Computed values

a-In–Ga–Zn–O with cation ratio In:Ga:Zn = 4:2:3, O atom (bonded to 2 In, 1 Ga and 1 Zn; 2.73 Å from the defect) at an O vacancy holding one H (charge -1; as H on metal; the missing O was bonded to 1 In, 1 Ga and 2 Zn; nearest metals Ga at 1.7 Å, Zn at 1.9 Å, Zn at 1.9 Å, In at 2.6 Å and Ga at 3.2 Å) | r2SCAN (remark: such values missed their lab check; a learned potential made the glass; metals trap two of the electrons, and in HSE06 such forms are almost never as stable as charge +1; the sign means little, as η is near 1) | ¹⁷O quadrupole coupling C_Q (eQV_zz/h): 2.69 MHz | quadrupolar asymmetry: 0.98
a-InZnO (In:Zn = 5:1), O atom (bonded to 3 In at 2.11 Å), defect-free, quenched sample 5 | r2SCAN (remark: such values missed their lab check; a learned potential made the glass) | ¹⁷O quadrupole coupling C_Q (eQV_zz/h): 3.25 MHz | quadrupolar asymmetry: 0.44
a-GaZnO (Ga:Zn = 1:2), O atom (bonded to 1 Ga and 3 Zn; 3.79 Å from the defect) at an O vacancy (charge 0; the missing O was bonded to 1 Ga and 3 Zn; nearest metals Zn at 1.4 Å, Zn at 1.8 Å, Zn at 1.8 Å, Ga at 3.2 Å and Zn at 3.2 Å) | HSE06 on r2SCAN geometries (remark: such values missed their lab check; a learned potential made the glass; includes a lasting rearrangement of the glass) | ¹⁷O quadrupole coupling C_Q (eQV_zz/h): 3.53 MHz
a-In–Ga–Zn–O with cation ratio In:Ga:Zn = 2:1:3, O atom (bonded to 1 In, 1 Ga and 1 Zn; 2.83 Å from the defect) at an O vacancy holding two H (charge +2; as one H on metal and a hydroxyl; the missing O was bonded to 2 In and 2 Zn; nearest metals In at 2.1 Å, In at 2.2 Å, Zn at 2.6 Å, Zn at 3.1 Å and Zn at 3.2 Å) | r2SCAN (remark: such values missed their lab check; a learned potential made the glass) | ¹⁷O quadrupole coupling C_Q (eQV_zz/h): 5.03 MHz | quadrupolar asymmetry: 0.41
a-InGaO (In:Ga = 1:2), O atom (bonded to 4 In; 3.37 Å from the defect) at an O vacancy holding one H (charge -1; as H on metal; the missing O was bonded to 2 Ga; nearest metals Ga at 1.4 Å, Ga at 1.7 Å, Ga at 2.6 Å, In at 2.9 Å and In at 3.5 Å) | r2SCAN (remark: such values missed their lab check; a learned potential made the glass; metals trap two of the electrons, and in HSE06 such forms are almost never as stable as charge +1) | ¹⁷O quadrupole coupling C_Q (eQV_zz/h): -3.01 MHz | quadrupolar asymmetry: 0.89
a-InGaO (In:Ga = 2:1), O atom (bonded to 3 In; 2.64 Å from the defect) at an O vacancy holding one H (charge -1; as H on metal; the missing O was bonded to 3 In and 1 Ga; nearest metals In at 1.9 Å, Ga at 2.1 Å, In at 2.1 Å, In at 2.6 Å and In at 3.3 Å) | LAK on r2SCAN geometries (remark: such values missed their lab check; a learned potential made the glass; the structure isn't a minimum in HSE06; it may ionize in a larger cell; metals trap two of the electrons, and in HSE06 such forms are almost never as stable as charge +1) | ¹⁷O quadrupole coupling C_Q (eQV_zz/h): 3.94 MHz
a-In–Ga–Zn–O with cation ratio In:Ga:Zn = 3:1:1, O atom (bonded to 3 In and 1 Ga; 2.74 Å from the defect) at interstitial H (charge -1; as a hydroxyl; nearest metals In at 2.4 Å, In at 2.7 Å, In at 2.7 Å, In at 3.0 Å and Ga at 3.2 Å) | r2SCAN (remark: such values missed their lab check; a learned potential made the glass; the structure isn't a minimum in HSE06; it may ionize in a larger cell; metals trap two of the electrons, and in HSE06 such forms are almost never as stable as charge +1) | ¹⁷O quadrupole coupling C_Q (eQV_zz/h): -2.16 MHz | quadrupolar asymmetry: 0.61
a-GaZnO (Ga:Zn = 5:1), O atom (bonded to 2 Ga and 1 Zn; 3.90 Å from the defect) at interstitial H (charge -1; as a hydroxyl; nearest metals Ga at 2.5 Å, Zn at 2.6 Å, Ga at 2.7 Å, Zn at 2.8 Å and Ga at 3.0 Å) | HSE06 on r2SCAN geometries (remark: such values missed their lab check; a learned potential made the glass; metals trap two of the electrons) | ¹⁷O quadrupole coupling C_Q (eQV_zz/h): 5.96 MHz